DFT results

Si0.75Ge0.25(001)/SiO2 interface with Si0.75Ge0.25 pseudomorphically strained to Si, Si dangling bond (backed by two Si and one Ge, a centre of the Pb family) with added H near the interface, 0.9 Å into the Si0.75Ge0.25 from interface 1 by r²SCAN (remark: one site in one model; shallow levels aren't counted; a lower structure may be missing) -> stable charge state across the Si0.75Ge0.25 band gap 0.00 e
a Si vacancy with added 4 H near the interface of pseudomorphic Si0.75Ge0.25 on Si(001), 3.4 Å into the Si from interface 1 by HISS (remark: one site in one model; shallow levels aren't counted) -> stable charge state across the Si0.75Ge0.25 band gap 0.00 e